Computed values

When a (10-10) slab of trigonal Sc2GaN3 in P-3m1 (10.8 Å thick) is calculated with GGA-PBE, the electron affinity (EA) is 3.21 eV.